We ran DFT-r2SCAN on the (1 1 0) surface plane of tantalum [Im-3m] (18.8 Å film) and found that its density of states within about 0.2 eV of the Fermi level is 1.272 states/eV per atom.

When ordered Ta0.5Nb0.5C [P-6m2] is calculated with PET-OMat-S (machine-learned potential), the volume is 13.3 Å³ per atom.

We ran DFT-PBE on AlCoCuMn [P4mm] (remark: not the ground state) and found that its density of states within about 0.2 eV of the Fermi level is 0.458 states/eV per atom, its mean Fermi velocity is 4.570 10⁵ m/s, its spin polarisation near the Fermi level is -2.15 %, its largest spin moment on one atom is 3.310 μB, its shear modulus (Hill average) is 65.27 GPa and its Young's modulus (Hill average) is 169.7 GPa.

We ran BLYP on As substituting for O in cubic BaZrO3 [Pm-3m] (4.17% As) and found that its net spin moment of the cell is 1.001 μB and its largest spin moment on one atom is 0.332 μB.

When the (1 1 0) surface plane of B2 iron rhodium [Pm-3m] (10.5 Å film) is calculated with DFT-PBEsol, the work function is 4.94 eV.

When A15 Nb3Al [Pm-3n] is calculated with rSCAN (remark: doubtful: the average over energy may be far from the value at the Fermi level itself, and can even change the other way), the density of states within about 0.4 eV of the Fermi level is 1.244 states/eV per atom.

When the (11-20) surface plane of N2TiW [P-6m2] (7.1 Å film) is calculated with DFT-PBEsol, the density of states within about 0.2 eV of the Fermi level is 0.677 states/eV per atom.

We ran PET-OMat-S (machine-learned potential) on ZrTiVN3 [P3m1] and found that its formation energy is -1.49 eV per atom.

We ran MACE-MPA-0 (machine-learned potential) on a silicon atom occupying a gallium lattice site (Si_Ga) in GaIn2O6Sc [R3] (1 in 4) and found that its substitution energy is -1.63 eV.

When AsN5P2 [Cm] is calculated with SevenNet-0 (machine-learned potential), the transverse speed of sound in a polycrystal is 4.418 km/s and the elastic Debye temperature is 665.3 K.

When the (0 1 0) surface plane of calcium diantimonide [P2_1/m] (4.3 Å film) is calculated with PW91, the density of states within about 0.2 eV of the Fermi level is 0.933 states/eV per atom.

When a zinc atom occupying a manganese lattice site (Zn_Mn) in C1b MnPtSn (1 in 8) is calculated with DFT-PBEsol, the lattice constant a is 6.129 Å, the mean distance from the doped site to its 4 nearest neighbours is 2.651 Å and the change in volume per atom is 0.402 %.